Calculated properties

compound	symmetry	system	method	electron affinity [eV]
Na4SbVAs4	I222, #23	(010) facet, 14.0 Å film	PBE	3.7